Computed values

Sc6P5Se in C2/m by r2SCAN → Sc 3d projected DOS at the Fermi level (states/eV per Sc atom) 0.28, P 3p projected DOS at the Fermi level (states/eV per P atom) 0.049, Se 4p projected DOS at the Fermi level (states/eV per Se atom) 0.040